Computed values

clean (2 × 1) Si(001) surface, band of the Si-H stretch of SiH bonded to three Si (one mode per cell) at the reacting site after the step SiHCl3(g) → SiCl3* + H* (at the two atoms of one dimer (bare Si and bare Si)), 2.4 nm² cell
functional: rev-vdW-DF2
remark: the product may have lower forms
mean length of the stretching bonds: 1.505 Å

beta-silicon nitride, point defect Cr(Si), charge +1, spin 1/2, about Cs symmetry, nucleus: N with 3 Si at 1.72 to 1.74 Å, 3.38 Å from the atom with the most spin, mean of 2 alike
functional: r2SCAN on HSE06 geometries
remark: in a test radical the isotropic part was over 25% off the all-electron value
isotropic ¹⁴N hyperfine coupling a: -0.63 MHz
axial ¹⁴N hyperfine coupling b (A∥ = a + 2b): -0.59 MHz

gaseous Zn(Me-amd)2, Me-amd: N,N'-dimethylacetamidinato
functional: PBE0-D3(BJ)
dipole moment: 0.01 D
HOMO energy: -5.41 eV
computed HOMO-LUMO gap: 5.17 eV
zero-point energy: 686.1 kJ/mol
standard entropy at 298 K: 581 J/(mol K)
harmonic wavenumber of the strongest infrared band: 1603 cm-1

inward transport of hydrogen atoms at the (0001)-oriented ruthenium surface, 1.7 H atoms/nm², from its most stable site on the surface to that up to 2.15 Å deep
functional: r2SCAN+rVV10 on rescaled rev-vdW-DF2 geometries
overall barrier (without zero-point energy): 1.11 eV